First-principles data

Compound	Space group	Theory	Theoretical band-gap energy [eV]
ordered Cd0.2Mg0.8S0.4Se0.6	#44	r²SCAN0	4.16